Computed values

## ScF3(OH)(H2O)2⁻ (aq), distorted octahedral singlet complex
ωB97M-V/SMD//B3LYP-D4 with no outer waters results
IAO net charge q(Sc): 1.38 e
mean IAO partial charge on the F ligands: -0.68 e
average H2O ligand charge (IAO): 0.13 e
net IAO charge on coordinated hydroxide: -0.60 e
charge of the most positive hydrogen atom in the intrinsic atomic orbital basis: 0.428 e

## Si vacancy near the nitrided SiO2/4H-SiC interfaces on both polar faces, 3.2 Å into the 4H-SiC from interface 1, the Si face, (0001), of 4H-SiC against nitrided SiO2, at a site bonded to 4 C
HISS results
remark: one site in one model; the defect moves or rebonds away from this site; its rebonding leaves an atom further out short of a bond; a broken-symmetry spin state; the same calculation in HSE06 missed its lab check
effective correlation energy U_eff at charge state +1: 0.94 eV
effective correlation energy U_eff at charge state 0: 0.10 eV

## pristine Mo(110) slab, band of the C-H stretch of CH bonded to two C and Ru (5 modes per cell) at the reacting site after the step RuCp2 → Ru(C5H5)* + C5H5*, cell covering 1.1 square nanometres
PBEsol results
remark: the product may have lower forms
mean internuclear distance r of the bonds taking part in the stretch: 1.091 Å

## vitreous ZrSiO4, one H2 molecule, at one cell's bottleneck, in a ring of 3 Zr, 2 Si and 5 O atoms, centred 1.6 Å from the nearest atom of the undisturbed glass, closest contact H to O 1.98 Å
rev-vdW-DF2 on r2SCAN+rVV10 geometries results
remark: not checked against measurements; a learned potential made the glass; bonds of the glass change
permeation activation energy EP (maximum along the most favorable pathway through the glass, measured from the free gas): 1.02 eV
Ea for diffusion (highest transition state on the easiest route through the glass vs. the most stable site): 1.15 eV